r2SCAN predicts that tetragonal Ta2VSi2 (P4/mbm, No. 127) has a mean atomic volume of 14.8 Å³ per atom.

HSE06 predicts that Ti2Pt2CoCu3 (Pm) has a calculated bandgap energy of 0.00 eV.

PBEsol predicts that monoclinic PbCd2ZnSe4 (Cm, No. 8) has a mean atomic volume of 28.1 Å³ per atom.

HSE06 predicts that a (10-11)-oriented rhombohedral Sc4HfAl2 surface (R-3m, No. 166) (4.1 Å thick layer) has a work function φ of 3.42 eV.

vdW-DF-cx gives Ge substituting for Sn (4-fold site) in BaIr2Sn2 (Cmme) (1 in 12) (remark: doubtful: it includes the strain energy of another functional's geometry) a substitutional energy of -0.07 eV.

BEEF-vdW gives rhombohedral Ge3C (R-3m, No. 166) a D(E) averaged from about 0.2 eV below to about 0.2 eV above E_F of 0.059 states/eV per atom.

BEEF-vdW predicts that hexagonal ScAuIn (P-62m, No. 189) has a D(E) averaged from about 0.4 eV below to about 0.4 eV above E_F of 0.465 states/eV per atom.

PET-OMAD-S+D3(BJ) (machine-learned potential) gives Bi2S2Te (R3m) (remark: without LO-TO splitting) a highest optical phonon frequency at Γ of 243 cm⁻¹.

PBEsol gives a neutral vacant Pd site (Vac_Pd) (next to 4 Mg, 6 Pd and 2 Y) in tetragonal Mg2YPd5 (I4/mmm, No. 139) (pure-element reservoirs, 32-atom supercell) a formation energy of 1.73 eV.

optB88-vdW predicts that orthorhombic Pt2Ni3GeSi3 (Amm2, No. 38) (remark: doubtful: it includes the strain energy of another functional's geometry) has an E_f of -0.29 eV per atom.

GFN1-xTB (tight binding) gives a neutral Ti antisite on the Mo site (Ti_Mo) (site 3 of 3) in orthorhombic TiMo3Se8 (Pmm2, No. 25) (48-atom supercell) (remark: doubtful: it relaxed to a cell whose proportions differ from the given one's by over 8%) a D(E) averaged from about 0.4 eV below to about 0.4 eV above E_F of 0.566 states/eV per atom.

SevenNet-l3i5 (machine-learned potential) predicts that tetragonal RuPtNi2Al4 (P4mm, No. 99) has a softest optical mode frequency at q = 0 (negative if unstable) of 52.52 cm⁻¹.

r2SCAN+D3(BJ) gives Hf3TaN4 (Pmm2) a D(E) averaged from about 0.4 eV below to about 0.4 eV above E_F of 0.307 states/eV per atom.

PET-OMat-S (machine-learned potential) predicts that a (010)-oriented orthorhombic W5Ag3 surface (Immm, No. 71) (11.3 Å thick layer) has a specific surface energy of 1.90 J m⁻².

rMS-RPBEl gives a neutral vacant Ca site (Vac_Ca) in inverse perovskite Ca3TlN (40-atom supercell) a D(E) averaged from about 0.4 eV below to about 0.4 eV above E_F of 0.649 states/eV per atom.

HISS gives monoclinic Sr2LaCu9 (C2/m, No. 12) a D(E) averaged from about 0.4 eV below to about 0.4 eV above E_F of 0.398 states/eV per atom.

vdW-DF2 gives the (100) surface of K2CdSbH (P21/m) (21.2 Å film) a specific surface energy of 0.22 J m⁻².

MACE-MPA-0+D3(BJ) (machine-learned potential) predicts that a sheet of Mo2S2SeTe (C2/m) (3 layers) has a cleavage energy of 0.51 J m⁻².

r2SCAN gives ZnTe (P6422) a cell parameter a of 4.297 angstrom and a c of 9.724 angstrom.

r2SCAN predicts that a neutral vacant Te site (Vac_Te) (site 2 of 7) in monoclinic HgZn7SeTe7 (Pm, No. 6) (32-atom supercell) has an avg. 1NN radial relaxation around the defect (+ outward, − inward) of -0.080 angstrom and a maximum atomic displacement in the host lattice of 1.113 angstrom.

MACE-MPA-0 (machine-learned potential) predicts that triclinic MnCoPt4Ni8 (P-1, No. 2) has a bulk modulus of 210 GPa.

HSE06 predicts that triclinic AlGe9Si2 (P1, No. 1) (near configuration) (remark: doubtful: it includes the strain energy of another functional's geometry) has a pair association energy (negative favors association) of 0.164 eV.

rev-vdW-DF2 predicts that a 2D slab of orthorhombic copper carbodiimide (CuCN2) (Cmcm, No. 63) (2-layer stack) (remark: doubtful) has a cleavage energy of 0.45 J m⁻².

HSE06 gives the (11-20) surface of MgIn2As2 (P63/mmc) (8.1 Å film) (remark: doubtful: it includes the strain energy of another functional's geometry) a specific surface energy of 0.56 J m⁻².

PBEsol gives a neutral vacant Mg site (Vac_Mg) (8-fold site) in rhombohedral Mg3ZrCu4 (R-3m, No. 166) (32-atom supercell) a D(E) averaged from about 0.4 eV below to about 0.4 eV above E_F of 0.484 states/eV per atom.

PET-MAD-S 1.6 (machine-learned potential) gives stannite CZTS a G_VRH of 29.05 GPa, a Young's modulus (Voigt–Reuss–Hill average) of 76.89 GPa, an elastic stiffness c11 of 93.57 GPa, an elastic stiffness c12 of 63.53 GPa, an elastic stiffness c13 of 60.62 GPa and an elastic stiffness c33 of 97.47 GPa.

PET-MAD-S 1.6 (machine-learned potential) predicts that orthorhombic RhPtPd2Ga2 (Pmc21, No. 26) has a G_VRH of 58.90 GPa, a Young's modulus (Voigt–Reuss–Hill average) of 158.4 GPa, a ν_VRH of 0.345, a longitudinal acoustic velocity (polycrystalline average) of 4.465 km/s, a transverse wave speed c_T in a polycrystalline solid of 2.173 km/s and a Debye temperature derived from elastic moduli of 298.6 K.

r2SCAN gives a Sc substitutional on Nd (Sc_Nd) in rock-salt neodymium phosphide (1 in every 16 substituted) a M_tot per cell of 45.06 Bohr magnetons.

PBEsol predicts that a neutral vacant O site (Vac_O) (site 1 of 4) in tetragonal Ba2Ta5O9 (P4/mmm, No. 123) (32-atom supercell) has a D(E) averaged from about 0.4 eV below to about 0.4 eV above E_F of 0.243 states/eV per atom.

BEEF-vdW gives InGaS2 (C2/m) a harmonic mean of the directional hole effective masses of 0.519 m0, a G_VRH of 12.05 GPa, a Young's modulus (Voigt–Reuss–Hill average) of 30.82 GPa, a highest Gamma-point phonon wavenumber of the calculated cell of 325.6 cm⁻¹, an energy of mixing ΔE_mix (reference states: GaS and InS, both in space group R-3m) of 16.03 meV/atom and a ν_VRH of 0.279.

r2SCAN predicts that a neutral Nb vacancy (site 2 of 5) in Nb14VSn (P4/mmm) (32-atom cell) has an avg. 1NN radial relaxation around the defect (+ outward, − inward) of -0.143 angstrom and a maximum atomic displacement in the host lattice of 0.186 angstrom.

MACE-MPA-0 (machine-learned potential) predicts that Al substituting for Mg in MgZn3Si2O8 (Imm2) (1 in 4) has a substitutional energy of 0.43 eV.